Computed values

We ran GGA-PBEsol on ZrCaP2O8 in C2/m (remark: without LO-TO splitting) and found that its highest zone-center phonon is 1191 cm⁻¹. We ran PET-MAD-S 1.6+D3(BJ) (machine-learned potential) on ordered Mg0.25Hg0.25Zn0.5S in R3m (+1.2% (0001) biaxial strain) (remark: without LO-TO splitting) and found that its highest zone-center phonon is 384 cm⁻¹. When the Zr-Ir-Ga compound ZrIr2Ga in I4/mmm is calculated with GGA-PBEsol (remark: without LO-TO splitting), the highest zone-center phonon is 236 cm⁻¹. We ran GGA-PBEsol on GeSi5C2 in Pmm2 (remark: without LO-TO splitting) and found that its highest zone-center phonon is 647 cm⁻¹. We ran GGA-PBEsol on Cs2CaI4 in I4/mmm (-0.8% biaxial strain in the (001) plane) (remark: without LO-TO splitting) and found that its highest zone-center phonon is 204 cm⁻¹. We ran PET-OMat-S (machine-learned potential) on the La-Ir-Rh compound La2IrRh in Fm-3m (remark: without LO-TO splitting) and found that its highest zone-center phonon is 117 cm⁻¹. When ordered Cd0.6Hg0.4S in R3m (under uniaxial strain of -3% in the [0001] direction, other dimensions fixed) is calculated with HSE (remark: without LO-TO splitting), the highest zone-center phonon is 305 cm⁻¹. We ran SevenNet-0 (machine-learned potential) on the Ca-La-Pd-Cu compound CaLaPdCu in Amm2 (remark: without LO-TO splitting) and found that its highest zone-center phonon is 144 cm⁻¹.